the aqueous cleavage of the Si-O bond of Si(OH)2F-OSiH3 (a cluster model of SiO2) by H3PO4, 6 further explicit waters, etchant at 1 mol/L, associative path
functional: PBE0-D3(BJ)/SMD//B3LYP-D4
remark: this method missed its lab check
ΔG‡(25 °C, largest rise from reactants or any earlier minimum): 60.8 kJ/mol
decadic logarithm of the Eyring–Polanyi rate per bond in s⁻¹ at 25 °C with etchant at 1 mol dm⁻³: 2.1

HF/H3PO4 attack on the Si–N bond of Si(OSiH3)(NH2)2–NHSiH3 (SiON cluster model) in water, associative reaction path, 1 M etchant as a preformed complex, 3 added explicit waters
functional: PBE0-D3(BJ)/SMD//B3LYP-D4
remark: this method missed its lab check; probably overstates the barrier, as another protonated group would leave first; another of the molecules may react from a side branch more easily; ωB97M-V's Si-N barriers are far below those from measured etch rates
free energy of activation ΔG_act (25 °C, max. rise from reactants or any prior minimum, even off-path): 80.3 kJ/mol
log10(k_Eyring/s⁻¹) per bond at 25 °C with 1 mol/L pre-associated etchant: -1.3

Si–O bond cleavage in Si(OH)2F-OSiH3 (a cluster model of SiO2) by F⁻ in aqueous solution, 1 M etchant, no further explicit water, associative path
functional: LC-ωPBE-D3(BJ)/SMD//B3LYP-D4
remark: this method missed its lab check; with so few waters the barrier may be far off
ΔG‡(25 °C, largest rise from reactants or any earlier minimum): 74.8 kJ/mol
decadic logarithm of the Eyring–Polanyi rate per bond in s⁻¹ at 25 °C with etchant at 1 mol dm⁻³: -0.3

aqueous cleavage of the Si-Si bond of SiF3-SiH2BH3⁻ (a cluster model of boron-doped silicon) by F⁻, associative alternative to the lowest reaction path identified, at 1 M etchant with 3 more explicit waters
functional: PBE0-D3(BJ)/SMD//B3LYP-D4
remark: this method missed its lab check; rough, as a constrained structure stands in for a saddle; continuum solvation is poor at so high a charge
ΔG‡(25 °C, largest rise from reactants or any earlier minimum): 140.4 kJ/mol

SiF3-C2H5 cluster (modelling a low-k film, as deposited or after a plasma) undergoing H3O⁺-assisted hydrolysis of its Si-C bond in water, associative pathway, 3 additional explicit waters, etchant concentration 1 mol/L
functional: PBE0-D3(BJ)/SMD//B3LYP-D4
remark: this method missed its lab check; probably too high, as the hydronium must stay beside the bond
ΔG‡(25 °C, largest rise from reactants or any earlier minimum): 175.8 kJ/mol
decadic logarithm of the Eyring–Polanyi rate per bond in s⁻¹ at 25 °C with etchant at 1 mol dm⁻³: -18.0

the aqueous cleavage of the Ti-O bond of TiF3-OSi(OH)3 (a cluster model of a silicate of Ti) by F⁻, 3 further explicit waters, etchant at 1 mol/L, an alternative to the lowest path found, a path on which the metal first binds the new group
functional: ωB97M-V/SMD//B3LYP-D4
remark: this method missed its lab check; the vibrations don't confirm a saddle; the metal has fewer neighbors than in many solids, so may react far more easily than its film; the metal may hold too few waters; ωB97M-V's barriers on metals are below measured ones; forms with a further bridge, which can be much lower, were left out
ΔG‡(25 °C, largest rise from reactants or any earlier minimum): 46.5 kJ/mol

aqueous cleavage of the Si-O bond of Si-OH at a bridgehead of the cage Si(OSiH2O)3SiH (a cluster model of SiO2) by OH⁻, associative pathway, 3 additional explicit waters, etchant concentration 1 mol/L
functional: PBE0-D3(BJ)/SMD//B3LYP-D4
remark: this method missed its lab check
ΔG‡(25 °C, largest rise from reactants or any earlier minimum): 71.7 kJ/mol
decadic logarithm of the Eyring–Polanyi rate per bond in s⁻¹ at 25 °C with etchant at 1 mol dm⁻³: 0.2

Si–Si bond cleavage in the silicon cluster model SiF3-SiH3 by HF2⁻ in the presence of NH4⁺ in aqueous solution, associative mechanism, not the lowest pathway located, 3 additional explicit waters, preformed etchant complex at 1 mol/L
functional: r²SCAN-D4/SMD//B3LYP-D4
remark: this method missed its lab check
ΔG‡(25 °C, largest rise from reactants or any earlier minimum): 61.2 kJ/mol

Si–Ge bond cleavage in SiH2(GeH3)-GeH3 (a cluster model of SiGe) by F⁻ in aqueous solution, 1 M etchant, no further explicit water, associative path
functional: DLPNO-CCSD(T)/CBS//B3LYP-D4 plus ωB97M-V/SMD solvation
remark: this method missed its lab check; rough, as its top isn't a saddle; with so few waters the barrier may be far off; ωB97M-V's barriers for Ge and SiGe are far above those from measured etch rates
ΔG‡(25 °C, largest rise from reactants or any earlier minimum): 24.8 kJ/mol
decadic logarithm of the Eyring–Polanyi rate per bond in s⁻¹ at 25 °C with etchant at 1 mol dm⁻³: 8.5

the aqueous cleavage of the Si-H bond of Si(OSiH3)(SiH3)2-H (a cluster model of silicon's native oxide) by HF2⁻ with NH4⁺, 3 further explicit waters, etchant at 1 mol/L, its parts already together, associative path
functional: PBE0-D3(BJ)/SMD//B3LYP-D4
remark: this method missed its lab check
ΔG‡(25 °C, largest rise from reactants or any earlier minimum): 61.9 kJ/mol
log10(k_Eyring/s⁻¹) per bond at 25 °C with 1 mol/L pre-associated etchant: 2.0

aqueous-phase B–O hydrolysis of the borosilicate glass model B(OH)2–OSi(OH)3 with H3O⁺ as the acid, associative pathway, 2 additional explicit waters, etchant concentration 1 mol/L
functional: LC-ωPBE-D3(BJ)/SMD//B3LYP-D4
remark: this method missed its lab check; probably too high, as the hydronium must stay beside the bond
ΔG‡(25 °C, largest rise from reactants or any earlier minimum): 63.3 kJ/mol
decadic logarithm of the Eyring–Polanyi rate per bond in s⁻¹ at 25 °C with etchant at 1 mol dm⁻³: 1.7

Ge-O bond breaking by acid hydrolysis (H3O⁺, aqueous) in the Ge(OH)3-OGe(OH)3 cluster model of GeO2, associative pathway, 4 additional explicit waters, etchant concentration 1 mol/L
functional: ωB97M-V/C-PCM//B3LYP-D4
remark: this method missed its lab check; probably too high, as the hydronium must stay beside the bond
ΔG‡(25 °C, largest rise from reactants or any earlier minimum): 55.2 kJ/mol
decadic logarithm of the Eyring–Polanyi rate per bond in s⁻¹ at 25 °C with etchant at 1 mol dm⁻³: 3.1

Si–O bond cleavage in SiF3-OHf(OH)3 (hafnium silicate cluster model) by HF in aqueous solution, associative pathway, 3 additional explicit waters, etchant concentration 1 mol/L
functional: r²SCAN-D4/SMD//B3LYP-D4
remark: this method missed its lab check; the metal has fewer neighbors than in many solids, so may react far more easily than its film; the metal may hold too few waters; forms with a further bridge, which can be much lower, were left out
ΔG‡(25 °C, largest rise from reactants or any earlier minimum): 37.9 kJ/mol
decadic logarithm of the Eyring–Polanyi rate per bond in s⁻¹ at 25 °C with etchant at 1 mol dm⁻³: 6.2

Si(CH3)(OH)2–NHSiH3 + H2O (aqueous Si–N cleavage assisted by NH3, SiCN cluster model), associative alternative to the lowest reaction path identified, at 1 M etchant with 3 more explicit waters
functional: LC-ωPBE-D3(BJ)/SMD//B3LYP-D4
remark: this method missed its lab check; ωB97M-V's Si-N barriers are far below those from measured etch rates
ΔG‡(25 °C, largest rise from reactants or any earlier minimum): 86.0 kJ/mol

attack of aqueous HF2⁻ that breaks the Si–Si bond of the Si cluster model SiH3-SiH3, 2 additional H2O treated explicitly, etchant at 1 mol dm⁻³, associative route as a second alternative to the lowest found
functional: ωB97M-V/SMD//B3LYP-D4
remark: this method missed its lab check
ΔG‡(25 °C, largest rise from reactants or any earlier minimum): 94.4 kJ/mol

aqueous Si–Si hydrolysis of the silicon model cluster Si(SiH3)(OH)2–SiH3, 1 further explicit water, in pure water, associative path
functional: r²SCAN-D4/SMD//B3LYP-D4
remark: this method missed its lab check
ΔG‡(25 °C, largest rise from reactants or any earlier minimum): 106.7 kJ/mol
log10 of the per-bond transition state theory rate in s⁻¹ at 25 °C in pure H2O: -5.9